Relaxed structures from a DFT study of a free-standing (011) film of 8 cation layers cut from polar orthorhombic (Pca21) Hf0.5Zr0.5O2; polar axis c, Hf and Zr in alternate planes, in-plane lattice relaxed, with areas as cut, bare, faces named by its polarization as cut

They can include metastable forms, forms that only their symmetry keeps from distorting, and reference structures, such as a clean host or a free molecule. Many lattices were held, and may come from another functional. Learned potentials proposed many of the starting structures, and made any amorphous part.

A film (8 Hf, 32 O and 8 Zr atoms), relaxed in r2SCAN+rVV10 with the lattice free:
48
Lattice="5.3925 -0.0122 0 0.0154 6.7609 0 0 0 27.3" pbc="T T F"
O 2.729 1.491 7.005
O 2.722 4.909 7.005
O 0.205 1.499 7.076
O 0.214 4.912 7.083
Zr 1.526 3.195 7.451
Hf 1.533 6.589 7.476
Hf 4.172 1.502 8.562
Zr 4.169 4.891 8.556
O 2.99 3.186 8.871
O 2.986 6.593 8.902
O 0.189 3.19 9.03
O 0.193 6.6 9.031
O 4.413 1.521 10.749
O 4.427 4.87 10.761
O 1.616 1.523 10.868
O 1.642 4.878 10.857
Hf 0.488 3.208 11.159
Zr 0.512 6.578 11.165
Zr 3.095 1.513 12.38
Hf 3.117 4.882 12.383
O 1.965 3.213 12.682
O 1.994 6.568 12.672
O 4.571 3.205 12.766
O 4.584 6.561 12.777
O 3.438 1.493 14.533
O 3.441 4.898 14.522
O 0.652 1.498 14.617
O 0.639 4.904 14.627
Zr 4.915 3.186 14.919
Hf 4.908 6.578 14.916
Hf 2.128 1.503 16.14
Zr 2.121 4.894 16.134
O 1.001 3.188 16.431
O 0.99 6.594 16.442
O 3.598 6.59 16.538
O 3.596 3.178 16.55
O 2.428 1.521 18.269
O 2.439 4.872 18.268
O 5.019 1.512 18.428
O 5.038 4.867 18.398
Hf 3.838 3.197 18.738
Zr 3.855 6.569 18.743
Zr 1.091 1.516 19.848
Hf 1.099 4.883 19.823
O 2.411 3.212 20.223
O 2.418 6.56 20.215
O 5.281 3.208 20.295
O 5.303 6.551 20.294
